Simulation summary

Crystal & Case & Method & Remark & Result \\
\hline
second transition state in the aqueous cleavage of the Ge-H bond of GeH(GeH3)(OH)-H (a cluster model of germanium) by OH⁻ & 3 further explicit waters, etchant at 1 mol/L, associative path; at this point: Ge-H breaks & ωB97M-V/SMD//B3LYP-D4 & - & Ge-H Wiberg bond order (bond to the leaving group) 0.14; intrinsic atomic orbital charge on the central Ge 0.98 e; intrinsic atomic orbital charge on the leaving H -0.64 e \\
zinc-blende Si0.5Ge0.5 & Rh incorporated on the Si sublattice (Rh_Si), an ordered alloy, charge +1, atom: Ge with 1 Rh at 2.39 Å and 3 Si at 2.42 Å, 2.4 Å from the defect & PBEsol ΔSCF on r²SCAN geometries & such values missed their lab check; one k-point can split like atoms by about 0.3 eV; less sure, as charge may have moved towards the hole & core-level Ge 2p binding-energy shift (relative to the perfect crystal) 0.16 eV \\